Simulation summary

Crystal; Case; Theory; Remark; Result
POF₃(a) → PF₂O(a) + F(a) on the Rh(100) facet; -; harmonic transition-state theory on RPBE//rev-vdW-DF2; -; "log10 k_b (s⁻¹ per site, unit coverages) at 300 °C 3.8; log10 of the probability of reaction per surface impingement from the gas at 300 °C -7.8"
thermal ALD of Mo on Mo(110) from MoHCp(CO)3, then HI, then H2; doses: 10 Pa for 2 s then 100 Pa for 10 s then 100 Pa for 10 s, with 5 s purges; a mean-field microkinetic model on RPBE//rev-vdW-DF2 (worse than guessing on published processes); "this model missed its lab check; the model has no sink for the precursor's carbon, so any that stays limits growth; no growth of Mo, with solid C favoured; that may be false, as this functional puts deposition too far uphill"; net Mo deposition per ALD cycle at 200 °C 0.035 atoms/nm²